Within our DFT code (LDA), Ge in Si(001) under −0.5% strain exposed to Te at Δμ_Te = −0.7 eV is found to have a γ_surf of 1.03 J/m^2, a distance to the nearest phase boundary of 0.36 eV and an energy change upon segregation ΔE_seg of -0.0197 eV.

Ge in Si(001) under +1% strain exposed to Sb at Δμ_Sb = −0.06 eV was studied in VASP (PBE), where its γ_surf equals 0.342 J/m^2, its clearing chemical potential equals -0.938 eV, its distance to the nearest phase boundary equals 0.84 eV and its energy change upon segregation ΔE_seg equals -0.102 eV.

Within r²SCAN, Sn in Ge(001) at −3% strain under Bi at Δμ = −0.25 eV is found to have a γ_surf of 0.640 J/m^2, an average surface stress σs of -0.770 N/m, a distance to the nearest phase boundary of 0.40 eV and an energy change upon segregation ΔE_seg of -0.182 eV.

PdAuTe2 (P4/mmm) was studied in r2SCAN+rVV10, for its lowest face, where its γs equals 0.33 J/m^2 and its Φ equals 4.79 eV.